## a-GaZnO (Ga:Zn = 5:1), O atom (bonded to 3 Ga and 1 Zn; to 2 Ga and 1 Zn without the defect; 2.88 Å from the defect) at an O vacancy (charge +2; the missing O was bonded to 2 Ga and 1 Zn; nearest metals Zn at 2.2 Å, Ga at 2.4 Å, Ga at 2.9 Å, Zn at 3.3 Å and Ga at 3.3 Å)
LAK on r2SCAN geometries results
remark: such values missed their lab check; a learned potential made the glass; includes a lasting rearrangement of the glass
electric quadrupole coupling constant C_Q of the O-17 nucleus: 5.36 MHz

## amorphous multicomponent oxide with In, Ga and Zn cations in a mole ratio of 2:3:1, O atom (bonded to 1 In and 2 Ga; 2.86 Å from the defect) at an O vacancy with one H 3.4 Å away (charge -1; as H on metal; the missing O was bonded to 2 In, 1 Ga and 1 Zn; the metals nearest to the vacant site are In at 1.5 Å, In at 1.8 Å, In at 2.6 Å, In at 2.8 Å and Ga at 3.4 Å)
LAK on r2SCAN geometries results
remark: such values missed their lab check; a learned potential made the glass; metals trap two of the electrons, and in HSE06 such forms are almost never as stable as charge +1
electric quadrupole coupling constant C_Q of the O-17 nucleus: 4.24 MHz

## amorphous InGaZnO4 of low density (5.24 g/cm³), O atom (bonded to 2 In and 1 Ga; to 2 In, 1 Ga and 1 Zn without the defect; 3.59 Å from the defect) at an O vacancy with one H 2.4 Å away (charge -1; as H on metal; the missing O was bonded to 1 Ga and 2 Zn; the metals nearest to the vacant site are Zn at 1.5 Å, Ga at 1.6 Å, Zn at 1.6 Å, Zn at 3.5 Å and Ga at 3.6 Å)
LAK on r2SCAN geometries results
remark: such values missed their lab check; a learned potential made the glass; metals trap two of the electrons, and in HSE06 such forms are almost never as stable as charge +1
electric quadrupole coupling constant C_Q of the O-17 nucleus: 3.94 MHz

## amorphous Ga2O3, O atom (bonded to 3 Ga; 2.73 Å from the defect) at an O vacancy holding one H (charge +1; as H on metal; the missing O was bonded to 3 Ga; nearest metals Ga at 1.6 Å, Ga at 2.8 Å, Ga at 3.0 Å, Ga at 3.1 Å and Ga at 3.3 Å)
HSE06 on r2SCAN geometries results
remark: such values missed their lab check; a learned potential made the glass
electric quadrupole coupling constant C_Q of the O-17 nucleus: 5.14 MHz

## amorphous multicomponent oxide with In, Ga and Zn cations in a mole ratio of 2:1:3, O atom (bonded to 3 In and 1 Ga; 3.38 Å from the defect) at an O vacancy holding one H (charge +1; as H on metal; the missing O was bonded to 1 Ga and 3 Zn; nearest metals Zn at 1.8 Å, Zn at 2.0 Å, Zn at 2.3 Å, Ga at 2.9 Å and Zn at 3.4 Å)
r²SCAN results
remark: such values missed their lab check; a learned potential made the glass
electric quadrupole coupling constant C_Q of the O-17 nucleus: -2.40 MHz
electric field gradient asymmetry parameter: 0.70

## amorphous In-Ga oxide (In:Ga = 1:1), O atom (bonded to 2 In and 1 Ga; 3.47 Å from the defect) at an O vacancy holding one H (charge -1; as H on metal; the missing O was bonded to 1 In and 2 Ga; nearest metals Ga at 1.7 Å, In at 2.0 Å, Ga at 3.0 Å, Ga at 3.5 Å and Ga at 3.5 Å)
r²SCAN results
remark: such values missed their lab check; a learned potential made the glass; it may ionize in a larger cell; metals trap two of the electrons, and in HSE06 such forms are almost never as stable as charge +1; includes a lasting rearrangement of the glass
electric quadrupole coupling constant C_Q of the O-17 nucleus: 6.36 MHz
electric field gradient asymmetry parameter: 0.42

## a-InZnO (In:Zn = 5:1), O atom (bonded to 3 In and 1 Zn; 3.92 Å from the defect) at two interstitial H from a split H2 (charge 0; as one H on metal and a hydroxyl; the metals nearest to either H are In at 1.8 Å, Zn at 2.3 Å, Zn at 2.4 Å, In at 2.8 Å and In at 2.8 Å)
r²SCAN results
remark: such values missed their lab check; a learned potential made the glass
electric quadrupole coupling constant C_Q of the O-17 nucleus: -2.08 MHz
electric field gradient asymmetry parameter: 0.63

## amorphous In-Zn oxide (In:Zn = 2:1), O atom (bonded to 2 In and 1 Zn; 2.39 Å from the defect) at an O vacancy (charge 0; the missing O was bonded to 3 In and 1 Zn; nearest metals Zn at 1.8 Å, In at 1.8 Å, In at 2.5 Å, In at 2.7 Å and Zn at 3.8 Å)
r²SCAN results
remark: such values missed their lab check; a learned potential made the glass
electric quadrupole coupling constant C_Q of the O-17 nucleus: 4.11 MHz
electric field gradient asymmetry parameter: 0.40

## a-GaZnO (Ga:Zn = 1:2), O atom (bonded to 1 Ga and 3 Zn; to 1 Ga and 2 Zn without the defect; 3.47 Å from the defect) at interstitial H (charge -1; as a hydroxyl; nearest metals Ga at 2.4 Å, Ga at 2.5 Å, Zn at 2.8 Å, Ga at 2.8 Å and Zn at 3.3 Å)
HSE06 on r2SCAN geometries results
remark: such values missed their lab check; a learned potential made the glass; it may ionize in a larger cell; metals trap two of the electrons, and in HSE06 such forms are almost never as stable as charge +1; includes a lasting rearrangement of the glass
electric quadrupole coupling constant C_Q of the O-17 nucleus: -2.15 MHz

## a-InGaO (In:Ga = 2:1), O atom (bonded to 2 In and 2 Ga; 3.28 Å from the defect) at interstitial H (charge +1; as a hydroxyl; nearest metals In at 2.6 Å, In at 2.6 Å, In at 2.8 Å, Ga at 2.8 Å and Ga at 3.0 Å)
LAK on r2SCAN geometries results
remark: such values missed their lab check; a learned potential made the glass
electric quadrupole coupling constant C_Q of the O-17 nucleus: 1.38 MHz

## a-InZnO (In:Zn = 1:1), O atom (neighbours Zn at 2.02 Å (which has 5 O), Zn at 2.05 Å (5 O), In at 2.23 Å (5 O), In at 2.31 Å (6 O); 2.51 Å from the defect) at an O vacancy with one H 2.0 Å away (charge -1; as H on metal; the missing O was bonded to 3 In and 1 Zn; the metals nearest to the vacant site are Zn at 1.5 Å, In at 2.0 Å, In at 2.3 Å, In at 2.8 Å and In at 3.0 Å)
HSE06 on r2SCAN geometries results
remark: such values missed their lab check; a learned potential made the glass; it may ionize in a larger cell; metals trap two of the electrons, and in HSE06 such forms are almost never as stable as charge +1
electric quadrupole coupling constant C_Q of the O-17 nucleus: 3.75 MHz
electric field gradient asymmetry parameter: 0.48

## amorphous In-Ga-Zn oxide (In:Ga:Zn = 1:2:1), O atom (bonded to 1 In and 2 Ga; 2.78 Å from the defect) at interstitial H (charge +1; as a hydroxyl; nearest metals Zn at 2.2 Å, Zn at 2.6 Å, Ga at 2.7 Å, Ga at 2.8 Å and In at 2.9 Å)
HSE06 on r2SCAN geometries results
remark: such values missed their lab check; a learned potential made the glass
electric quadrupole coupling constant C_Q of the O-17 nucleus: 5.50 MHz

## amorphous multicomponent oxide with In, Ga and Zn cations in a mole ratio of 2:1:1, O atom (bonded to 3 In and 1 Ga; 3.30 Å from the defect) at an O vacancy holding two H (charge 0; as two H on metals; the missing O was bonded to 1 In, 2 Ga and 1 Zn; nearest metals Ga at 1.7 Å, Zn at 1.8 Å, In at 2.2 Å, Ga at 3.1 Å and In at 3.7 Å)
LAK on r2SCAN geometries results
remark: such values missed their lab check; a learned potential made the glass
electric quadrupole coupling constant C_Q of the O-17 nucleus: -3.74 MHz

## a-InGaO (In:Ga = 3:1), O atom (bonded to 4 In; 2.87 Å from the defect) at interstitial H (charge -1; as H on metal; nearest metals In at 1.7 Å, In at 2.1 Å, In at 2.9 Å, Ga at 3.0 Å and In at 3.6 Å)
LAK on r2SCAN geometries results
remark: such values missed their lab check; a learned potential made the glass; usually not the lowest form at this charge; includes a lasting rearrangement of the glass; the sign means little, as η is near 1
electric quadrupole coupling constant C_Q of the O-17 nucleus: -1.62 MHz

## a-InGaO (In:Ga = 1:2), O atom (bonded to 3 In and 1 Ga at 1.87 to 2.28 Å), non-defective cell, melt-quench realization 5
LAK on r2SCAN geometries results
remark: such values missed their lab check; a learned potential made the glass
electric quadrupole coupling constant C_Q of the O-17 nucleus: 2.48 MHz

## amorphous Ga-Zn oxide (Ga:Zn = 2:1), O atom (bonded to 3 Ga at 1.87 to 1.89 Å), defect-free, quenched sample 6
LAK on r2SCAN geometries results
remark: such values missed their lab check; a learned potential made the glass
electric quadrupole coupling constant C_Q of the O-17 nucleus: 5.27 MHz

## amorphous multicomponent oxide with In, Ga and Zn cations in a mole ratio of 3:2:1, O atom (bonded to 3 In and 1 Ga; 2.99 Å from the defect) at interstitial H (charge -1; as a hydroxyl; nearest metals In at 2.6 Å, Zn at 2.6 Å, In at 2.7 Å, Ga at 2.8 Å and Ga at 3.0 Å)
HSE06 on r2SCAN geometries results
remark: such values missed their lab check; a learned potential made the glass; it may ionize in a larger cell; metals trap two of the electrons, and in HSE06 such forms are almost never as stable as charge +1
electric quadrupole coupling constant C_Q of the O-17 nucleus: 2.44 MHz

## amorphous multicomponent oxide with In, Ga and Zn cations in a mole ratio of 1:1:2, O atom (bonded to 2 In and 2 Zn; 2.60 Å from the defect) at interstitial H (charge -1; as a hydroxyl; nearest metals Zn at 2.4 Å, Zn at 2.4 Å, Zn at 2.5 Å, Zn at 2.8 Å and In at 2.9 Å)
r²SCAN results
remark: such values missed their lab check; a learned potential made the glass; it may ionize in a larger cell; metals trap two of the electrons, and in HSE06 such forms are almost never as stable as charge +1; includes a lasting rearrangement of the glass
electric quadrupole coupling constant C_Q of the O-17 nucleus: 2.59 MHz
electric field gradient asymmetry parameter: 0.17

## a-GaZnO (Ga:Zn = 1:1), O atom (bonded to 2 Ga and 1 Zn; 3.08 Å from the defect) at an O vacancy (charge +2; the missing O was bonded to 1 Ga and 2 Zn; nearest metals Ga at 2.3 Å, Zn at 2.4 Å, Zn at 2.9 Å, Ga at 2.9 Å and Ga at 3.1 Å)
LAK on r2SCAN geometries results
remark: such values missed their lab check; a learned potential made the glass
electric quadrupole coupling constant C_Q of the O-17 nucleus: 6.05 MHz

## amorphous multicomponent oxide with In, Ga and Zn cations in a mole ratio of 1:4:1, O atom (bonded to 2 Ga and 2 Zn at 1.87 to 2.23 Å), non-defective cell, melt-quench realization 6
r2SCAN with semicore states results
remark: such values missed their lab check; a learned potential made the glass
electric quadrupole coupling constant C_Q of the O-17 nucleus: 4.11 MHz

## amorphous In-Ga-Zn oxide (In:Ga:Zn = 3:1:2), O atom (bonded to 1 Ga and 3 Zn; 3.49 Å from the defect) at interstitial H (charge -1; as a hydroxyl; nearest metals Ga at 2.3 Å, Zn at 2.5 Å, In at 2.6 Å, In at 2.8 Å and Zn at 2.8 Å)
r²SCAN results
remark: such values missed their lab check; a learned potential made the glass; it may ionize in a larger cell; metals trap two of the electrons, and in HSE06 such forms are almost never as stable as charge +1
electric quadrupole coupling constant C_Q of the O-17 nucleus: -3.11 MHz
electric field gradient asymmetry parameter: 0.45

## amorphous multicomponent oxide with In, Ga and Zn cations in a mole ratio of 10:1:1, O atom (bonded to 2 In and 2 Zn; 3.43 Å from the defect) at an O vacancy (charge 0; the missing O was bonded to 4 In; nearest metals In at 1.7 Å, In at 2.0 Å, In at 2.5 Å, In at 2.9 Å and Zn at 3.7 Å)
r²SCAN results
remark: such values missed their lab check; a learned potential made the glass
electric quadrupole coupling constant C_Q of the O-17 nucleus: 1.69 MHz
electric field gradient asymmetry parameter: 0.24

## a-InZnO (In:Zn = 1:2), O atom (bonded to 2 In and 2 Zn; 2.67 Å from the defect) at an O vacancy (charge 0; the missing O was bonded to 4 Zn; nearest metals Zn at 1.6 Å, Zn at 1.7 Å, Zn at 1.8 Å, Zn at 2.4 Å and Zn at 3.4 Å)
r²SCAN results
remark: such values missed their lab check; a learned potential made the glass
electric quadrupole coupling constant C_Q of the O-17 nucleus: -1.82 MHz
electric field gradient asymmetry parameter: 0.24

## a-GaZnO (Ga:Zn = 1:5), O atom (bonded to 5 Zn; 2.47 Å from the defect) at an O vacancy (charge 0; the missing O was bonded to 4 Zn; nearest metals Zn at 1.6 Å, Zn at 1.7 Å, Zn at 1.9 Å, Zn at 2.4 Å and Zn at 3.1 Å)
r²SCAN results
remark: such values missed their lab check; a learned potential made the glass
electric quadrupole coupling constant C_Q of the O-17 nucleus: 2.14 MHz
electric field gradient asymmetry parameter: 0.31

## amorphous multicomponent oxide with In, Ga and Zn cations in a mole ratio of 1:3:6, O atom (bonded to 2 Ga and 1 Zn; 2.89 Å from the defect) at an O vacancy holding one H (charge -1; as H on metal; the missing O was bonded to 2 Ga and 2 Zn; nearest metals Zn at 1.8 Å, Zn at 2.2 Å, Ga at 2.7 Å, Ga at 3.1 Å and Ga at 3.4 Å)
r²SCAN results
remark: such values missed their lab check; a learned potential made the glass; it may ionize in a larger cell; metals trap two of the electrons, and in HSE06 such forms are almost never as stable as charge +1
electric quadrupole coupling constant C_Q of the O-17 nucleus: 5.10 MHz
electric field gradient asymmetry parameter: 0.78

## a-InGaO (In:Ga = 1:5), O atom (bonded to 3 Ga; 3.79 Å from the defect) at interstitial H (charge +1; as a hydroxyl; nearest metals Ga at 2.4 Å, Ga at 2.5 Å, Ga at 2.6 Å, Ga at 2.8 Å and Ga at 3.1 Å)
r²SCAN results
remark: such values missed their lab check; a learned potential made the glass; includes a lasting rearrangement of the glass
electric quadrupole coupling constant C_Q of the O-17 nucleus: 6.71 MHz
electric field gradient asymmetry parameter: 0.07